Simulation summary

TaNb2Si2 (P4/mbm) was studied in PET-OMat-S (machine-learned potential), where its second-order elastic constant C44 equals 124.2 GPa, its max. Γ phonon freq. (computed cell) equals 441.7 cm⁻¹, its VRH Poisson's ratio equals 0.266, its aggregate compressional wave velocity VP equals 6.240 km/s, its vt (polycrystal) equals 3.525 km/s and its Debye characteristic temperature from elastic data equals 463.1 K. Within PET-MAD-S 1.6+D3(BJ) (machine-learned potential), RbBaHgSb (F-43m) (remark: without LO-TO splitting) is found to have a highest phonon wavenumber at q = 0 (without LO–TO splitting) of 101 cm⁻¹. Within r2SCAN meta-GGA, Mg2GaSi (Amm2) (-2.25% strain applied along the [100] axis) (remark: without LO-TO splitting) is found to have a highest phonon wavenumber at q = 0 (without LO–TO splitting) of 349 cm⁻¹. Within PET-MAD-S 1.6+D3(BJ) (machine-learned potential), orthorhombic SiS2 (+3% strain applied along the [100] axis) is found to have a wavenumber of the lowest-lying optical phonon at the Brillouin zone centre (negative if imaginary) of 72.36 cm⁻¹.